Simulation summary

Q: What does vdW-DF-C09 give for Cd5S4Se (R3m) (at 2 GPa)?
A: The effective mass of electrons is 0.11 m₀.

Task: estimate the r2SCAN result for Pb2TiZrO6 (Amm2) (remark: doubtful).
Answer: effective mass of electrons 1.07 m₀

Q: What does PBEsol give for B4N3P (Cm) (+1.5% biaxial strain in the (001) plane, other dimensions held)?
A: The effective mass of electrons is 0.44 m₀.

Q: What does GLLB-SC give for Zr3Sn3N8 (R-3m)?
A: The effective mass of electrons is 0.32 m₀.

Task: estimate the rev-vdW-DF2 result for LuGa2AlS6 (R3) (+4.5% biaxial strain in the (0001) plane).
Answer: effective mass of electrons 0.17 m₀

Q: What does PBEsol give for GaAlO3 (R32) (-3.6% biaxial strain in the (11-20) plane, other dimensions held)?
A: The effective mass of electrons is 0.36 m₀.

Task: estimate the r2SCAN result for BaCaF4 (P4/mmm) (+2% biaxial strain in the (001) plane).
Answer: effective mass of electrons 0.65 m₀

Task: estimate the r2SCAN result for MgZnSe2 (Cm) (-0.8% biaxial strain in the (100) plane).
Answer: effective mass of electrons 0.18 m₀

Q: What does PBE give for Na2Li3F5 (I4/mmm) (-3% biaxial strain in the (001) plane)?
A: The effective mass of electrons is 0.76 m₀.

Task: estimate the PBEsol result for CaZn3O4 (I-42m) (+0.5% uniaxial strain along [100]).
Answer: effective mass of electrons 0.26 m₀

Task: estimate the PBE result for ScTaO4 (P2_1).
Answer: effective mass of electrons 2.28 m₀

Q: What does r2SCAN+SOC give for a sheet of SiF4?
A: The effective mass of electrons is 0.62 m₀.

Q: What does PBEsol give for Hf3Si3N8 (P-6) (on the lattice of Ge3Si3N8)?
A: The effective mass of electrons is 0.44 m₀.

Q: What does rVV10 give for CsF (Fm-3m) (on the lattice of TlF)?
A: The effective mass of electrons is 0.53 m₀.

Task: estimate the optB88-vdW result for Cd3Zn2S3Se2 (Cm) (+1.5% uniaxial strain along [001]).
Answer: effective mass of electrons 0.10 m₀

Q: What does GLLB-SC give for Zn4SSe2Te (P3m1) (+2.4% biaxial strain in the (0001) plane)?
A: The effective mass of electrons is 0.14 m₀.

Task: estimate the PBEsol result for a 2D form of NiV2O6 (+1% biaxial strain in its plane) (remark: doubtful).
Answer: effective mass of electrons 3.34 m₀

Task: estimate the r2SCAN result for NaAg3I4 (P-43m) (+1.5% biaxial strain in the (001) plane).
Answer: effective mass of electrons 0.24 m₀

Q: What does PBEsol give for ZrSn2S6 (C2/m) (-2.25% biaxial strain in the (001) plane, other dimensions held)?
A: The effective mass of electrons is 0.65 m₀.

Task: estimate the PBEsol result for Zn2STe (R3m) (-0.8% biaxial strain in the (0001) plane) (remark: doubtful: the gap is so narrow that the bands may be inverted).
Answer: effective mass of electrons 0.10 m₀

Q: What does PBEsol give for Hf2GeSiO8 (Cmm2) (+1.8% shear strain between [001] and [100])?
A: The effective mass of electrons is 0.59 m₀.

Task: estimate the PBE+D3(BJ) result for AlB3N3P (Pmm2) (at 3 GPa).
Answer: effective mass of electrons 0.39 m₀

Task: estimate the PBE result for GeSiO4 (C2).
Answer: effective mass of electrons 0.65 m₀

Q: What does optB88-vdW give for Pb2Ge2Se2TeS (Pm)?
A: The effective mass of electrons is 0.37 m₀.

Q: What does rev-vdW-DF2 give for CaSSe4 (Pmn21) (remark: doubtful)?
A: The effective mass of electrons is 0.47 m₀.

Task: estimate the revPBE result for a 2D form of SnPbSSe (-1.5% biaxial strain in its plane) (remark: doubtful).
Answer: effective mass of electrons 0.16 m₀

Task: estimate the r2SCAN result for MgSnO2 (P4/nmm).
Answer: effective mass of electrons 0.60 m₀

Q: What does PBE give for MgSnZn2O4 (P-42m) (remark: doubtful)?
A: The effective mass of electrons is 0.42 m₀.

Task: estimate the PBEsol result for BiAl3O6 (R3).
Answer: effective mass of electrons 0.60 m₀

Q: What does PBE give for GaAlS3 (Cc) (+1.5% biaxial strain in the (001) plane)?
A: The effective mass of electrons is 0.41 m₀.

Task: estimate the LDA result for YScGa4N6 (Cm) (-0.8% biaxial strain in the (100) plane).
Answer: effective mass of electrons 0.59 m₀

Task: estimate the PBEsol result for CsAgF2 (P4/mmm).
Answer: effective mass of electrons 0.42 m₀